First-principles data

GeSe2 in P63/mmc by LDA (remark: doubtful: it includes the strain energy of another functional's geometry) => ΔE relative to Fdd2 204.1 meV atom⁻¹